Computed values

formula  symmetry  theory  calculated electronic band gap [eV]  measured
B6P (boron subphosphide)  R-3m  DFT-HSE06  3.20  band gap 3.3 eV (boron carbide type, 300 K, indirect, E perpendicular to c, optical absorption)
Y2AuSe  Cmcm  DFT-HSE06  0.00  -
Zn7Be8PdS16  P1  DFT-r2SCAN  0.62  -
BaBiO(BO3)  Pnma  DFT-HSE06  4.99  -
ordered ZnTe0.25Se0.75  Pmm2  HSE06 with spin-orbit coupling  1.89  -
thortveitite-type calcium pyroarsenate  C2/m  DFT-HSE06  5.71  -
trirutile-type lithium hexafluorogermanate  -  DFT-HSE06  8.86  -
CuC3H6S3I  P-1  r2SCAN+rVV10  1.32  -
ScB4  P4/mbm  DFT-r2SCAN  0.00  -
ordered GaSb0.875As0.125  F-43m  DFT-HSE06  0.32  -
Tl2Cu2ZrTe4  C2/m  DFT-HSE06  0.18  -
LiMnI3  C2/m  r2SCAN+U+rVV10  3.53  -
Na6LiBa2  P-3m1  r2SCAN+rVV10  0.00  -
CaB2C6  P6/mmm  DFT-HSE06  0.00  -
Te2O5  P21  DFT-r2SCAN  2.42  -
Hg4CdTeSe4  I-4m2  DFT-HSE06  0.00  -